DFT results

iron germanide Fe13Ge2 in P-1, (110)-oriented surface by DFT-PBEsol -> surface energy 2.55 J/m2
double perovskite MoNiBa2O6 in Fm-3m by r2SCAN+U -> bulk modulus 144 GPa
sodium tin fluoride NaSnF5 in C2/c by hybrid DFT (HSE06) -> calculated band gap 6.96 eV
Ge2V3O8 in Cmce by hybrid DFT (HSE06) -> volume 10.8 Å³/atom